Calculated properties

AsB2N (P-3m1), at the lattice parameters of B2NP by rev-vdW-DF2 => density of states within about 0.2 eV of the Fermi energy 0.255 states/eV per atom